Simulation summary

## chalcopyrite-type CuPN2, +0.8% uniaxial strain parallel to [001]
PET-OMat-S (machine-learned potential) results
volume per atom: 10 Å3/atom